First-principles data

At the ωB97X-D3(BJ) level, gaseous SnF2(NH2)2 (name: diamidodifluorotin) shows a Sn-F distance (center to ligand) of 1.913 Å, a Sn-N distance (center to ligand) of 1.982 Å, a F-Sn-F angle of 103 degrees, a smallest F-Sn-N angle of 105 degrees, a largest F-Sn-N angle of 115 degrees and a N-Sn-N angle of 114 degrees.
At the ωB97X-D3(BJ) level, gaseous SnFCl2 (name: dichlorofluorotin) shows a Sn-F distance of 1.916 Å, a Sn-Cl distance (center to ligand) of 2.311 Å, a Cl-Sn-Cl angle of 109 degrees, a smallest Cl-Sn-F angle of 105 degrees and a largest Cl-Sn-F angle of 106 degrees.
According to PBE0-D3(BJ), gaseous SnFCl3 has a Sn-F distance (centre to ligand) of 1.894 Å, a Sn-Cl distance (centre to ligand) of 2.281 Å, an intrinsic atomic orbital charge on the central Sn of 1.54 e and a Bader charge on the central Sn of 2.23 e.
At the ωB97X-D3(BJ) level, gaseous SnF2(OH)2⁺ (doublet, cation of: difluorodihydroxotin) shows a Sn-F distance (center to ligand) of 1.851 Å, a Sn-O distance (center to ligand) of 1.990 Å, a F-Sn-F angle of 119 degrees, a smallest F-Sn-O angle of 113 degrees, a largest F-Sn-O angle of 117 degrees and a O-Sn-O angle of 70 degrees.
According to ωB97X-D3(BJ), gaseous SnF4(thf) (name: tetrafluoro(tetrahydrofuran)tin) has a Sn-F distance (center to ligand) of 1.908 Å, a Sn-O distance of 2.189 Å, a smallest F-Sn-F angle of 97 degrees, a largest F-Sn-F angle of 123 degrees, a smallest F-Sn-O angle of 82 degrees and a largest F-Sn-O angle of 178 degrees.